Relaxed structures from a DFT study of a neutral N atom on Ge's site in H-covered Ge(001)-2×1

They can include metastable forms and reference structures, such as a clean host or a free molecule. Learned potentials proposed many of the starting structures, and made any amorphous part.

A slab (Ge111H24N, net moment 1 μB), relaxed in r2SCAN+rVV10 with the first 32 atoms held:
136
Lattice="11.3144 0 0 0 11.3144 0 0 0 32.5" pbc="T T F"
H 3.415 0.586 6
H 9.072 0.586 6
H 5.071 2.242 6
H 10.728 2.242 6
H 0.586 3.415 6
H 6.244 3.415 6
H 2.242 5.071 6
H 7.899 5.071 6
H 3.415 6.244 6
H 9.072 6.244 6
H 5.071 7.899 6
H 10.728 7.899 6
H 0.586 9.072 6
H 6.244 9.072 6
H 2.242 10.728 6
H 7.899 10.728 6
Ge 4.243 1.414 7
Ge 9.9 1.414 7
Ge 1.414 4.243 7
Ge 7.072 4.243 7
Ge 4.243 7.072 7
Ge 9.9 7.072 7
Ge 1.414 9.9 7
Ge 7.072 9.9 7
Ge 0 0 8.414
Ge 5.657 0 8.414
Ge 2.829 2.829 8.414
Ge 8.486 2.829 8.414
Ge 0 5.657 8.414
Ge 5.657 5.657 8.414
Ge 2.829 8.486 8.414
Ge 8.486 8.486 8.414
Ge 1.414 1.414 9.818
Ge 7.071 1.414 9.824
Ge 4.243 4.243 9.824
Ge 9.899 4.244 9.819
Ge 1.415 7.072 9.824
Ge 7.072 7.071 9.819
Ge 4.243 9.9 9.818
Ge 9.9 9.9 9.824
Ge 2.829 0 11.227
Ge 8.486 0.001 11.237
Ge 0 2.83 11.225
Ge 5.657 2.828 11.238
Ge 2.829 5.657 11.237
Ge 8.485 5.656 11.23
Ge 0.001 8.487 11.237
Ge 5.658 8.486 11.225
Ge 4.238 1.409 12.645
Ge 9.905 1.421 12.643
Ge 1.41 4.239 12.643
Ge 7.074 4.245 12.648
Ge 4.25 7.076 12.642
Ge 9.897 7.069 12.644
Ge 1.42 9.905 12.646
Ge 7.068 9.895 12.643
Ge 0.005 0.01 14.056
Ge 2.82 2.823 14.056
Ge 8.492 2.832 14.06
Ge 5.661 5.664 14.06
Ge 11.309 5.652 14.055
Ge 2.839 8.491 14.056
Ge 8.481 8.481 14.055
Ge 5.652 11.306 14.056
Ge 1.419 7.071 15.448
Ge 9.899 9.905 15.448
Ge 1.411 1.419 15.49
Ge 7.073 1.408 15.452
Ge 4.236 4.244 15.452
Ge 9.899 4.248 15.488
Ge 7.076 7.07 15.488
Ge 4.247 9.897 15.49
Ge 5.659 2.831 16.847
Ge 0.004 8.49 16.844
Ge 2.829 0 16.902
Ge 11.309 2.836 16.912
Ge 2.822 5.656 16.865
Ge 8.489 5.66 16.915
Ge 5.664 8.481 16.912
Ge 8.485 11.308 16.865
Ge 4.265 1.437 18.282
Ge 9.871 1.405 18.296
Ge 7.05 4.221 18.292
Ge 1.419 4.271 18.312
Ge 4.233 7.043 18.296
Ge 9.932 7.103 18.292
Ge 1.394 9.88 18.288
Ge 7.1 9.905 18.312
Ge 5.681 0.03 19.696
Ge 8.438 2.798 19.717
Ge 2.859 2.852 19.696
Ge 5.626 5.609 19.717
Ge 0.011 5.703 19.733
Ge 2.806 8.454 19.692
Ge 8.532 8.497 19.733
Ge 11.282 11.292 19.692
Ge 1.418 1.411 21.018
Ge 4.24 9.904 21.018
Ge 9.869 4.25 21.052
Ge 7.078 7.04 21.052
Ge 7.037 1.426 21.214
Ge 4.255 4.208 21.213
Ge 1.442 7.081 21.21
Ge 9.91 9.928 21.21
Ge 2.834 0.006 22.392
Ge 0.012 2.847 22.371
Ge 5.675 8.498 22.371
Ge 8.529 5.701 22.498
Ge 8.475 0.03 22.644
Ge 2.859 5.646 22.644
Ge 0.072 8.558 22.628
Ge 5.687 2.859 22.708
Ge 9.875 1.631 23.913
Ge 1.35 4.174 23.937
N 7.575 4.747 23.87
Ge 4.46 7.046 23.913
Ge 9.94 7.111 23.936
Ge 7.003 9.836 23.937
Ge 4.166 1.337 23.954
Ge 1.523 10.009 23.976
Ge 8.838 3.725 24.922
Ge 6.554 6.009 24.922
Ge 0.46 0.606 25.2
Ge 2.286 2.303 25.203
Ge 10.826 5.216 25.167
Ge 8.044 7.997 25.167
Ge 3.434 8.946 25.2
Ge 5.132 10.772 25.203
H 8.099 3.452 26.244
H 6.28 5.27 26.244
H 0.105 0.218 26.649
H 2.65 2.689 26.648
H 11.137 5.497 26.645
H 8.326 8.308 26.645
H 3.046 8.591 26.649
H 5.517 11.135 26.648

A slab (Ge111H24N, net moment 1 μB), relaxed in r2SCAN+rVV10 with the first 32 atoms held:
136
Lattice="11.3144 0 0 0 11.3144 0 0 0 32.5" pbc="T T F"
H 3.415 0.586 6
H 9.072 0.586 6
H 5.071 2.242 6
H 10.728 2.242 6
H 0.586 3.415 6
H 6.244 3.415 6
H 2.242 5.071 6
H 7.899 5.071 6
H 3.415 6.244 6
H 9.072 6.244 6
H 5.071 7.899 6
H 10.728 7.899 6
H 0.586 9.072 6
H 6.244 9.072 6
H 2.242 10.728 6
H 7.899 10.728 6
Ge 4.243 1.414 7
Ge 9.9 1.414 7
Ge 1.414 4.243 7
Ge 7.072 4.243 7
Ge 4.243 7.072 7
Ge 9.9 7.072 7
Ge 1.414 9.9 7
Ge 7.072 9.9 7
Ge 0 0 8.414
Ge 5.657 0 8.414
Ge 2.829 2.829 8.414
Ge 8.486 2.829 8.414
Ge 0 5.657 8.414
Ge 5.657 5.657 8.414
Ge 2.829 8.486 8.414
Ge 8.486 8.486 8.414
Ge 1.414 1.414 9.816
Ge 7.07 1.416 9.827
Ge 4.245 4.241 9.827
Ge 9.9 4.243 9.816
Ge 1.414 7.072 9.826
Ge 7.072 7.072 9.816
Ge 4.243 9.9 9.816
Ge 9.9 9.9 9.826
Ge 2.828 -0.001 11.223
Ge 8.485 0 11.238
Ge 0 2.829 11.222
Ge 5.657 2.829 11.249
Ge 2.829 5.657 11.238
Ge 8.487 5.658 11.223
Ge 0 8.486 11.242
Ge 5.657 8.486 11.222
Ge 4.231 1.403 12.649
Ge 9.906 1.421 12.64
Ge 1.408 4.236 12.641
Ge 7.083 4.255 12.65
Ge 4.25 7.078 12.641
Ge 9.893 7.064 12.646
Ge 1.421 9.907 12.646
Ge 7.064 9.894 12.641
Ge 0.007 0.013 14.055
Ge 2.812 2.818 14.059
Ge 8.503 2.839 14.059
Ge 11.307 5.644 14.055
Ge 5.668 5.675 14.059
Ge 2.841 8.493 14.055
Ge 8.473 8.478 14.055
Ge 5.646 11.297 14.059
Ge 7.069 1.417 15.432
Ge 4.246 4.24 15.432
Ge 1.417 7.068 15.436
Ge 9.897 9.903 15.436
Ge 1.401 1.417 15.506
Ge 9.913 4.239 15.506
Ge 7.068 7.085 15.507
Ge 4.246 9.887 15.506
Ge 8.48 0.006 16.832
Ge 5.657 2.828 16.835
Ge 2.835 5.651 16.833
Ge 0 8.486 16.828
Ge 8.487 5.658 16.909
Ge 2.827 11.313 16.91
Ge 0.001 2.828 16.961
Ge 5.657 8.487 16.961
Ge 4.269 1.441 18.28
Ge 9.832 1.382 18.315
Ge 7.044 4.216 18.281
Ge 1.484 4.274 18.316
Ge 4.211 7.003 18.316
Ge 9.929 7.101 18.276
Ge 1.384 9.87 18.276
Ge 7.103 9.97 18.316
Ge 5.689 0.095 19.743
Ge 8.393 2.796 19.741
Ge 2.923 2.86 19.744
Ge 5.624 5.564 19.741
Ge 0.047 5.699 19.682
Ge 2.786 8.439 19.684
Ge 8.527 8.533 19.683
Ge 11.268 11.272 19.684
Ge 1.406 1.418 20.965
Ge 9.91 4.238 20.963
Ge 7.066 7.081 20.963
Ge 4.246 9.892 20.966
Ge 1.431 7.053 21.202
Ge 9.882 9.917 21.202
Ge 6.908 1.581 21.367
Ge 4.409 4.079 21.367
Ge 2.868 0.039 22.298
Ge -0.001 2.827 22.345
Ge 8.446 5.618 22.291
Ge 5.655 8.485 22.345
N 5.663 2.835 22.546
Ge 8.454 0.027 22.672
Ge 2.856 5.626 22.673
Ge 11.313 8.485 22.674
Ge 4.33 1.501 23.665
Ge 6.981 4.153 23.651
Ge 10.021 1.474 23.925
Ge 1.289 4.178 23.927
Ge 9.765 6.936 23.896
Ge 4.302 7.193 23.925
Ge 7.006 9.775 23.927
Ge 1.546 10.032 23.899
Ge 2.444 2.363 25.059
Ge 8.862 3.288 25.051
Ge 6.117 6.034 25.051
Ge 5.191 10.93 25.059
Ge 0.652 0.603 25.159
Ge 10.655 5.049 25.155
Ge 7.877 7.826 25.155
Ge 3.431 9.138 25.159
H 5.544 0.057 26.492
H 2.885 2.716 26.492
H 8.414 2.939 26.483
H 5.768 5.586 26.483
H 0.334 0.258 26.626
H 10.967 5.39 26.624
H 8.219 8.139 26.624
H 3.087 8.82 26.625

A slab (Ge111H24N, net moment 1 μB), relaxed in r2SCAN+rVV10 with the first 32 atoms held:
136
Lattice="11.3144 0 0 0 11.3144 0 0 0 32.5" pbc="T T F"
H 3.415 0.586 6
H 9.072 0.586 6
H 5.071 2.242 6
H 10.728 2.242 6
H 0.586 3.415 6
H 6.244 3.415 6
H 2.242 5.071 6
H 7.899 5.071 6
H 3.415 6.244 6
H 9.072 6.244 6
H 5.071 7.899 6
H 10.728 7.899 6
H 0.586 9.072 6
H 6.244 9.072 6
H 2.242 10.728 6
H 7.899 10.728 6
Ge 4.243 1.414 7
Ge 9.9 1.414 7
Ge 1.414 4.243 7
Ge 7.072 4.243 7
Ge 4.243 7.072 7
Ge 9.9 7.072 7
Ge 1.414 9.9 7
Ge 7.072 9.9 7
Ge 0 0 8.414
Ge 5.657 0 8.414
Ge 2.829 2.829 8.414
Ge 8.486 2.829 8.414
Ge 0 5.657 8.414
Ge 5.657 5.657 8.414
Ge 2.829 8.486 8.414
Ge 8.486 8.486 8.414
Ge 1.414 1.415 9.816
Ge 7.069 1.416 9.826
Ge 4.245 4.24 9.826
Ge 9.9 4.244 9.817
Ge 1.415 7.072 9.826
Ge 7.073 7.071 9.817
Ge 4.243 9.899 9.816
Ge 9.9 9.9 9.826
Ge 8.485 0.003 11.236
Ge 0 2.83 11.222
Ge 5.653 2.825 11.249
Ge 2.832 5.657 11.236
Ge 8.487 5.658 11.226
Ge 0 8.486 11.242
Ge 5.659 8.486 11.222
Ge 2.827 11.312 11.221
Ge 9.905 1.424 12.641
Ge 1.411 4.237 12.639
Ge 7.079 4.251 12.647
Ge 4.253 7.076 12.641
Ge 9.895 7.067 12.649
Ge 1.422 9.908 12.646
Ge 7.066 9.896 12.639
Ge 4.226 1.398 12.653
Ge 0.006 0.014 14.052
Ge 2.807 2.816 14.06
Ge 8.498 2.84 14.059
Ge 0 5.648 14.055
Ge 5.669 5.669 14.059
Ge 2.843 8.491 14.052
Ge 8.476 8.486 14.055
Ge 5.645 11.292 14.06
Ge 7.064 1.414 15.432
Ge 4.243 4.235 15.432
Ge 1.424 7.072 15.442
Ge 9.901 9.91 15.442
Ge 1.389 1.42 15.508
Ge 9.911 4.248 15.496
Ge 7.076 7.082 15.496
Ge 4.248 9.875 15.508
Ge 8.47 0.005 16.837
Ge 5.661 2.833 16.837
Ge 2.833 5.641 16.837
Ge 0.01 8.495 16.832
Ge 2.828 0 16.895
Ge 8.511 5.683 16.907
Ge 11.284 2.829 16.957
Ge 5.658 8.456 16.957
Ge 4.266 1.437 18.268
Ge 9.793 1.401 18.332
Ge 7.066 4.237 18.256
Ge 1.445 4.28 18.302
Ge 4.23 6.964 18.332
Ge 9.951 7.123 18.3
Ge 1.395 9.88 18.277
Ge 7.109 9.931 18.302
Ge 5.689 0.052 19.692
Ge 2.881 2.86 19.692
Ge 0.05 5.708 19.717
Ge 2.801 8.42 19.661
Ge 8.536 8.536 19.717
Ge 11.249 11.287 19.661
Ge 8.364 2.844 19.77
Ge 5.673 5.535 19.77
Ge 1.376 1.433 20.937
Ge 4.262 9.861 20.937
Ge 9.89 4.278 21.023
Ge 7.107 7.061 21.023
Ge 1.487 7.056 21.218
Ge 9.885 9.973 21.218
Ge 6.808 1.581 21.309
Ge 4.41 3.979 21.309
Ge 2.816 11.302 22.209
N 5.4 2.571 22.269
Ge 0.04 2.892 22.354
Ge 8.517 5.688 22.437
Ge 5.721 8.526 22.354
Ge 8.477 0.169 22.675
Ge 2.998 5.648 22.675
Ge 0.045 8.531 22.663
Ge 4.292 1.463 23.454
Ge 1.392 4.255 23.891
Ge 7.084 9.878 23.891
Ge 1.568 10.054 23.882
Ge 10.07 1.599 23.978
Ge 9.876 7.047 23.969
Ge 4.428 7.242 23.978
Ge 7.221 4.392 24.071
Ge 2.537 2.405 24.949
Ge 5.233 11.023 24.949
Ge 0.728 0.66 25.118
Ge 3.489 9.214 25.118
Ge 10.896 5.21 25.227
Ge 8.039 8.067 25.227
Ge 9.136 3.449 25.286
Ge 6.277 6.307 25.286
H 5.531 0.257 26.357
H 3.085 2.702 26.357
H 0.467 0.346 26.603
H 0.024 5.614 26.645
H 8.443 8.509 26.645
H 3.175 8.953 26.603
H 8.827 3.035 26.735
H 5.863 5.998 26.735

A slab (Ge111H24N, net moment 1 μB), relaxed in r2SCAN+rVV10 with the first 32 atoms held:
136
Lattice="11.3144 0 0 0 11.3144 0 0 0 32.5" pbc="T T F"
H 3.415 0.586 6
H 9.072 0.586 6
H 5.071 2.242 6
H 10.728 2.242 6
H 0.586 3.415 6
H 6.244 3.415 6
H 2.242 5.071 6
H 7.899 5.071 6
H 3.415 6.244 6
H 9.072 6.244 6
H 5.071 7.899 6
H 10.728 7.899 6
H 0.586 9.072 6
H 6.244 9.072 6
H 2.242 10.728 6
H 7.899 10.728 6
Ge 4.243 1.414 7
Ge 9.9 1.414 7
Ge 1.414 4.243 7
Ge 7.072 4.243 7
Ge 4.243 7.072 7
Ge 9.9 7.072 7
Ge 1.414 9.9 7
Ge 7.072 9.9 7
Ge 0 0 8.414
Ge 5.657 0 8.414
Ge 2.829 2.829 8.414
Ge 8.486 2.829 8.414
Ge 0 5.657 8.414
Ge 5.657 5.657 8.414
Ge 2.829 8.486 8.414
Ge 8.486 8.486 8.414
Ge 1.415 1.415 9.816
Ge 7.072 1.414 9.825
Ge 4.243 4.243 9.832
Ge 9.9 4.243 9.815
Ge 1.414 7.072 9.824
Ge 7.071 7.071 9.816
Ge 4.243 9.9 9.815
Ge 9.9 9.9 9.827
Ge 2.83 0 11.221
Ge 8.485 0.001 11.241
Ge 0 2.83 11.221
Ge 5.662 2.824 11.245
Ge 2.824 5.662 11.245
Ge 8.486 5.656 11.221
Ge 0.001 8.485 11.241
Ge 5.656 8.486 11.221
Ge 4.238 1.399 12.647
Ge 9.908 1.424 12.641
Ge 1.399 4.238 12.647
Ge 7.086 4.248 12.647
Ge 4.248 7.086 12.647
Ge 9.892 7.062 12.642
Ge 1.424 9.908 12.641
Ge 7.062 9.892 12.641
Ge 0.012 0.012 14.05
Ge 2.821 2.821 14.047
Ge 5.665 5.665 14.047
Ge 8.51 2.84 14.066
Ge 11.29 5.646 14.066
Ge 2.84 8.51 14.066
Ge 8.473 8.473 14.05
Ge 5.645 11.29 14.066
Ge 7.074 1.411 15.428
Ge 4.243 4.243 15.431
Ge 1.411 7.075 15.428
Ge 9.9 9.9 15.425
Ge 1.42 1.42 15.487
Ge 9.9 4.243 15.537
Ge 7.066 7.066 15.488
Ge 4.243 9.9 15.537
Ge 5.66 2.826 16.824
Ge 2.826 5.66 16.824
Ge 11.312 8.488 16.824
Ge 8.488 11.312 16.824
Ge 2.828 0.043 16.945
Ge 0.043 2.828 16.945
Ge 8.443 5.657 16.945
Ge 5.657 8.443 16.945
Ge 9.879 1.386 18.268
Ge 4.282 1.506 18.33
Ge 6.98 4.204 18.33
Ge 1.505 4.282 18.33
Ge 4.204 6.98 18.33
Ge 9.921 7.1 18.269
Ge 1.386 9.879 18.268
Ge 7.099 9.922 18.269
Ge 5.695 0.035 19.669
Ge 8.451 2.791 19.669
Ge 0.035 5.695 19.669
Ge 2.791 8.451 19.669
Ge 8.496 8.497 19.671
Ge 11.304 11.304 19.67
Ge 3.041 3.041 19.848
Ge 5.445 5.445 19.849
Ge 1.473 1.474 20.958
Ge 9.9 4.243 20.971
Ge 7.012 7.012 20.958
Ge 4.243 9.9 20.971
Ge 7.013 1.473 21.165
N 4.243 4.243 21.163
Ge 1.473 7.013 21.165
Ge 9.9 9.9 21.178
Ge 11.312 2.809 22.321
Ge 8.489 5.677 22.321
Ge 5.677 8.489 22.321
Ge 2.809 11.312 22.321
Ge 5.471 3.015 22.434
Ge 3.015 5.471 22.435
Ge 8.457 0.029 22.618
Ge 0.029 8.458 22.618
Ge 4.131 1.381 23.829
Ge 1.381 4.132 23.829
Ge 7.105 4.355 23.829
Ge 4.354 7.105 23.829
Ge 9.98 1.487 23.886
Ge 9.82 6.999 23.886
Ge 6.999 9.82 23.886
Ge 1.487 9.98 23.886
Ge 2.278 2.278 25.142
Ge 8.995 3.367 25.085
Ge 10.806 5.119 25.085
Ge 6.208 6.208 25.142
Ge 3.367 8.995 25.085
Ge 5.119 10.806 25.085
Ge 0.519 0.52 25.156
Ge 7.967 7.967 25.156
H 8.617 3.022 26.538
H 11.183 5.464 26.538
H 3.022 8.617 26.538
H 5.464 11.184 26.538
H 0.136 0.136 26.595
H 2.671 2.671 26.576
H 5.815 5.815 26.576
H 8.35 8.351 26.595

A slab (Ge111H24N, net moment 1 μB), relaxed in r2SCAN+rVV10 with the first 32 atoms held:
136
Lattice="11.3144 0 0 0 11.3144 0 0 0 32.5" pbc="T T F"
H 3.415 0.586 6
H 9.072 0.586 6
H 5.071 2.242 6
H 10.728 2.242 6
H 0.586 3.415 6
H 6.244 3.415 6
H 2.242 5.071 6
H 7.899 5.071 6
H 3.415 6.244 6
H 9.072 6.244 6
H 5.071 7.899 6
H 10.728 7.899 6
H 0.586 9.072 6
H 6.244 9.072 6
H 2.242 10.728 6
H 7.899 10.728 6
Ge 4.243 1.414 7
Ge 9.9 1.414 7
Ge 1.414 4.243 7
Ge 7.072 4.243 7
Ge 4.243 7.072 7
Ge 9.9 7.072 7
Ge 1.414 9.9 7
Ge 7.072 9.9 7
Ge 0 0 8.414
Ge 5.657 0 8.414
Ge 2.829 2.829 8.414
Ge 8.486 2.829 8.414
Ge 0 5.657 8.414
Ge 5.657 5.657 8.414
Ge 2.829 8.486 8.414
Ge 8.486 8.486 8.414
Ge 1.417 1.414 9.815
Ge 7.073 1.413 9.826
Ge 4.239 4.246 9.832
Ge 9.901 4.241 9.815
Ge 1.414 7.072 9.824
Ge 7.072 7.069 9.815
Ge 4.244 9.899 9.815
Ge 9.9 9.9 9.827
Ge 2.833 0.001 11.22
Ge 8.487 -0.001 11.244
Ge 0.002 2.828 11.221
Ge 5.659 2.827 11.24
Ge 8.485 5.653 11.22
Ge 0.001 8.485 11.239
Ge 5.657 8.484 11.221
Ge 2.821 5.665 11.251
Ge 4.241 1.404 12.645
Ge 9.914 1.421 12.644
Ge 7.081 4.245 12.645
Ge 9.891 7.061 12.637
Ge 1.425 9.909 12.637
Ge 7.065 9.886 12.644
Ge 1.396 4.238 12.651
Ge 4.248 7.089 12.651
Ge 2.822 2.822 14.048
Ge 5.664 5.663 14.048
Ge 0.018 0.007 14.053
Ge 8.504 2.833 14.059
Ge 11.28 5.645 14.067
Ge 2.841 8.521 14.067
Ge 8.479 8.467 14.053
Ge 5.652 11.296 14.059
Ge 7.095 1.391 15.435
Ge 4.249 4.237 15.434
Ge 1.411 7.075 15.415
Ge 9.91 9.891 15.429
Ge 1.422 1.421 15.489
Ge 9.872 4.243 15.532
Ge 7.065 7.064 15.489
Ge 4.242 9.928 15.532
Ge 5.677 2.809 16.814
Ge 2.822 5.664 16.807
Ge 0.006 8.479 16.828
Ge 8.509 11.291 16.847
Ge 0.012 2.823 16.919
Ge 5.663 8.474 16.919
Ge 2.84 0.066 16.966
Ge 8.42 5.646 16.966
Ge 9.892 1.378 18.29
Ge 1.462 4.28 18.273
Ge 4.206 7.023 18.272
Ge 9.918 7.089 18.265
Ge 1.397 9.882 18.265
Ge 7.108 9.908 18.29
Ge 4.315 1.527 18.36
Ge 6.959 4.171 18.36
Ge 5.724 0.032 19.705
Ge 8.453 2.762 19.705
Ge 0.033 5.683 19.656
Ge 2.803 8.453 19.656
Ge 8.494 8.452 19.693
Ge 0.034 11.306 19.693
Ge 3.021 3.125 19.788
Ge 5.361 5.465 19.787
N 4.007 4.479 20.817
Ge 1.57 1.458 20.985
Ge 9.942 4.195 20.978
Ge 7.027 6.916 20.985
Ge 4.29 9.858 20.978
Ge 1.471 7.015 21.136
Ge 7.111 1.374 21.24
Ge 9.938 9.862 21.186
Ge 3.052 5.433 22.243
Ge 0.043 2.748 22.32
Ge 5.738 8.443 22.32
Ge 8.52 5.573 22.365
Ge 2.913 11.28 22.365
Ge 0.056 8.43 22.606
Ge 8.538 11.263 22.687
Ge 5.756 2.73 22.791
Ge 1.529 4.048 23.734
Ge 4.437 6.956 23.734
Ge 10.079 1.431 23.932
Ge 9.892 6.929 23.876
Ge 7.055 9.721 23.932
Ge 1.557 9.908 23.876
Ge 4.263 1.184 24.009
Ge 7.301 4.223 24.009
Ge 11.041 5.116 25.048
Ge 3.37 8.759 25.048
Ge 2.378 2.224 25.15
Ge 6.262 6.108 25.15
Ge 0.628 0.453 25.172
Ge 9.265 3.348 25.207
Ge 8.033 7.858 25.172
Ge 5.137 10.535 25.207
H 0.167 5.521 26.467
H 2.965 8.318 26.467
H 0.241 0.09 26.615
H 2.68 2.698 26.581
H 5.788 5.805 26.581
H 8.396 8.245 26.615
H 8.965 3.013 26.679
H 5.473 10.835 26.679

A slab (Ge111H23N), relaxed in r2SCAN+rVV10 with the first 32 atoms held:
135
Lattice="11.3144 0 0 0 11.3144 0 0 0 32.5" pbc="T T F"
H 3.415 0.586 6
H 9.072 0.586 6
H 5.071 2.242 6
H 10.728 2.242 6
H 0.586 3.415 6
H 6.244 3.415 6
H 2.242 5.071 6
H 7.899 5.071 6
H 3.415 6.244 6
H 9.072 6.244 6
H 5.071 7.899 6
H 10.728 7.899 6
H 0.586 9.072 6
H 6.244 9.072 6
H 2.242 10.728 6
H 7.899 10.728 6
Ge 4.243 1.414 7
Ge 9.9 1.414 7
Ge 1.414 4.243 7
Ge 7.072 4.243 7
Ge 4.243 7.072 7
Ge 9.9 7.072 7
Ge 1.414 9.9 7
Ge 7.072 9.9 7
Ge 0 0 8.414
Ge 5.657 0 8.414
Ge 2.829 2.829 8.414
Ge 8.486 2.829 8.414
Ge 0 5.657 8.414
Ge 5.657 5.657 8.414
Ge 2.829 8.486 8.414
Ge 8.486 8.486 8.414
Ge 1.414 1.414 9.817
Ge 7.071 1.415 9.827
Ge 4.243 4.243 9.825
Ge 9.9 4.242 9.817
Ge 1.415 7.071 9.827
Ge 7.072 7.072 9.816
Ge 4.242 9.9 9.817
Ge 9.9 9.9 9.825
Ge 2.828 0 11.225
Ge 8.486 -0.001 11.24
Ge 0 2.828 11.225
Ge 5.656 2.83 11.24
Ge 2.83 5.656 11.24
Ge 8.486 5.658 11.222
Ge -0.001 8.486 11.24
Ge 5.658 8.486 11.222
Ge 4.235 1.408 12.644
Ge 9.906 1.42 12.645
Ge 1.408 4.236 12.644
Ge 7.077 4.253 12.643
Ge 4.253 7.077 12.643
Ge 9.892 7.064 12.644
Ge 1.42 9.906 12.645
Ge 7.064 9.892 12.644
Ge 0.008 0.009 14.059
Ge 2.819 2.819 14.059
Ge 8.492 2.84 14.053
Ge 11.305 5.648 14.055
Ge 5.672 5.672 14.062
Ge 2.84 8.492 14.053
Ge 8.473 8.473 14.058
Ge 5.647 11.305 14.055
Ge 7.069 1.418 15.438
Ge 4.246 4.246 15.439
Ge 1.418 7.069 15.438
Ge 9.896 9.896 15.44
Ge 1.413 1.413 15.501
Ge 9.898 4.243 15.493
Ge 7.075 7.075 15.515
Ge 4.242 9.898 15.493
Ge 8.483 0.003 16.835
Ge 5.655 2.831 16.841
Ge 2.831 5.656 16.841
Ge 0.003 8.483 16.835
Ge 11.306 2.83 16.92
Ge 8.496 5.652 16.933
Ge 5.652 8.496 16.933
Ge 2.829 11.306 16.92
Ge 4.266 1.444 18.289
Ge 9.868 1.377 18.293
Ge 7.045 4.205 18.299
Ge 1.444 4.266 18.289
Ge 4.205 7.045 18.299
Ge 9.956 7.095 18.301
Ge 1.377 9.868 18.293
Ge 7.095 9.956 18.301
Ge 5.694 0.077 19.728
Ge 2.84 2.841 19.701
Ge 8.445 2.77 19.715
Ge 5.617 5.617 19.697
Ge 0.077 5.694 19.728
Ge 2.77 8.445 19.715
Ge 8.54 8.541 19.675
Ge 11.278 11.278 19.713
Ge 1.4 1.4 21.046
Ge 9.932 4.208 20.981
Ge 7.089 7.09 20.95
Ge 4.208 9.932 20.981
Ge 4.22 4.22 21.191
Ge 9.902 9.902 21.227
Ge 7.069 1.441 21.295
Ge 1.441 7.069 21.295
Ge 8.512 5.652 22.274
Ge 5.652 8.513 22.274
Ge 11.299 2.819 22.414
Ge 2.818 11.299 22.414
Ge 5.615 2.894 22.725
Ge 2.894 5.615 22.724
Ge 11.283 8.483 22.712
Ge 8.483 11.283 22.712
Ge 7.023 4.624 23.899
Ge 9.748 6.944 23.929
Ge 4.624 7.023 23.899
Ge 6.944 9.748 23.93
Ge 4.144 1.323 23.985
Ge 9.919 1.538 23.996
Ge 1.323 4.144 23.984
Ge 1.538 9.919 23.996
N 6.255 6.255 24.587
Ge 7.597 7.597 24.989
Ge 0.51 0.51 25.239
Ge 2.27 2.27 25.244
Ge 8.879 3.482 25.214
Ge 10.749 5.127 25.208
Ge 3.481 8.879 25.214
Ge 5.127 10.749 25.208
H 7.646 7.646 26.526
H 11.115 5.555 26.639
H 5.555 11.115 26.639
H 0.137 0.137 26.686
H 2.652 2.653 26.684
H 8.547 3.089 26.667
H 3.089 8.547 26.667
